Task: estimate the r2SCAN result for NaSrSbCl6 in P312 (on the lattice of NaCaSbCl6).
Answer: harmonic mean of the directional hole effective masses 1.188 m₀, G_Hill 8.73 GPa, polycrystalline Young's modulus (Hill) 23.64 GPa, C11 42.29 GPa and C12 27.37 GPa

Q: What does PBEsol give for B1 Ga1 O4 Sr1 in Pnma?
A: The formation energy per atom is -2.55 eV per atom.

Q: What does PBEsol give for Mn1 O1 in Cm (at 4 gigapascals)?
A: The magnetization M is 0.00 μB per atom.

Task: estimate the SevenNet-0 (machine-learned potential) result for Mg2In3 in R-3m (-4.5% biaxial strain in the (11-20) plane).
Answer: total energy per atom referenced to zero strain 9.240 meV per atom and mean in-plane stress σ∥ (positive = tensile) -1.376 GPa

Q: What does PBEsol give for Sc2MnRh3 in P-3m1?
A: The density of states within about 0.2 eV of the Fermi energy is 0.293 states/eV per atom, the spin polarisation near the Fermi level is 23.10 % and the largest atomic spin magnetic moment is 3.719 μB.

Task: estimate the PBEsol result for Mo3 Nb1 Ti2 in R-3m.
Answer: wavenumber of the lowest-lying optical phonon at the Brillouin zone centre (negative if imaginary) 145.6 1/cm

Task: estimate the r2SCAN+rVV10 result for O4 Pt1 Si2 in P2₁/c.
Answer: volume per atom 10.5 Å³/atom

Q: What does LDA give for Ba1 Rh3 Zn2 in P6/mmm?
A: The volume per atom is 17.2 Å³/atom.

Task: estimate the HSE12 result for Ga1 O4 Ta1 in Pnc2 (remark: doubtful: it includes the strain energy of another functional's geometry).
Answer: ΔE relative to the P2/c configuration 27.61 meV per atom

Q: What does r2SCAN give for Cd1 Cu1 Ga1 Hg1 S4 in I-4?
A: The volume per atom is 22.0 Å³/atom.

Q: What does HSE06 give for CoNi3 in I4/mmm (remark: doubtful: the reference from which the result counts may be unsound)?
A: The formation energy per atom is -0.10 eV per atom.

Task: estimate the PBEsol+DMFT result for Y3NiAl3Ge2 in P-62m.
Answer: long-time d-shell moment in the paramagnet (maximum over sites) 0.074 μB, maximum short-time (τ = 0) d-shell moment 1.006 μB and mass enhancement factor 1.066

Q: What does HSEsol give for alpha-TeVO4 in P21/c (+1.5% biaxial strain in the (100) plane, other dimensions held)?
A: The calculated band gap Eg is 2.48 eV.

Q: What does r2SCAN give for beta-CuGaO₂ ((010) biaxial strain, ε = -2.4%)?
A: The total energy per atom referenced to zero strain is 5.497 meV per atom and the mean in-plane stress σ∥ (positive = tensile) is -3.065 GPa.

Task: estimate the r2SCAN result for Br2 Ca3 Fe2 O5 in I4/mmm (in the unit cell of Ca₃Fe₂O₅Cl₂).
Answer: nearest-neighbor distance averaged over all atoms 2.218 angstrom and average distance from the Br site to its 14 nearest neighbors 3.239 angstrom

Q: What does r2SCAN give for F4 K2 O2 Te1 in I4/m?
A: The bulk modulus K is 19 GPa.